Computed values

According to r²SCAN+rVV10, a random alloy of CdTe0.743Se0.257 (space group F-43m) has an E_form of -0.56 eV/atom.
According to r²SCAN+rVV10, PaCCl (space group C2/m) has an E_form of -1.36 eV/atom.
At the r²SCAN+rVV10 level, LiPu3Br8 (space group R-3m) shows an E_form of -1.84 eV/atom.
At the r2SCAN level, a random substitutional alloy of CaIr0.5Pt0.5O3 (space group Cmcm) shows an E_form of -1.85 eV/atom.
According to r2SCAN, a random substitutional alloy of LaBiSn2O7 (space group Fd-3m) (remark: The cell didn't keep the structure that is given, since the atoms of one kind of site moved 0.26 Å together, so its values are those of a distorted form) has an E_form of -2.22 eV/atom.
At the r2SCAN level, ZrP2 (space group Pnma) shows an E_form of -1.08 eV/atom.
At the r²SCAN+rVV10 level, HgPdBr4 (space group P21/c) shows an E_form of -0.45 eV/atom.
At the r²SCAN+U level, FeO (space group C2/c) shows an E_form of -1.43 eV/atom. When FeO (Fm-3m) is measured, the formation enthalpy is -272 kJ/mol, or -1.41 eV/atom.